First-principles data

When Ga2Al2P3As in P1, no. 1 is calculated with DFT (r2SCAN), the unit cell dimension a is 3.900 Å, the length of lattice vector b is 6.754 Å and the cell parameter along the c axis is 13.50 Å.
When Fe substituting for Ni in VNiP in P-62m (1 in 9) is calculated with DFT (r2SCAN), the ΔE_sub is 0.50 eV.
When TiMoN in P4/nmm, no. 129 is calculated with WC, the average DOS within approximately ±0.4 eV of the Fermi level is 0.572 states/eV per atom.
When a (001) slab of TiTaMo2 in Cmcm, no. 63 (6.7 Å film) is calculated with DFT (r2SCAN), the WF is 4.72 eV.
We ran DFT (r2SCAN) on a (010) slab of Y6ZnSe5 in C2/m, no. 12 (18.2 Å film) and found that its average DOS within approximately ±0.2 eV of the Fermi level is 0.364 states/eV per atom.
When ZrV3C4 in R-3m, no. 166 is calculated with DFT (PBEsol), the average DOS within approximately ±0.2 eV of the Fermi level is 0.479 states/eV per atom, the isotropic shear modulus μ (Hill approximation) is 200.4 GPa, the polycrystalline Young's modulus (Hill) is 490.6 GPa, the C11 is 543.3 GPa, the C12 is 144.7 GPa and the C13 is 190.7 GPa.
When a sheet of VPdTe4 in Cm (1 layer) is calculated with optB86b-vdW, the average DOS within approximately ±0.2 eV of the Fermi level is 0.693 states/eV per atom, the spin polarization around the Fermi energy is 39.98 % and the largest local spin magnetic moment μ_spin is 0.966 μB.
When Zr substituting for Ta (ZrTa) (next to 8 Ta) in Ta8Pt in Fmmm, no. 69 (1 in 32) is calculated with DFT (PBEsol), the average DOS within approximately ±0.4 eV of the Fermi level is 0.899 states/eV per atom.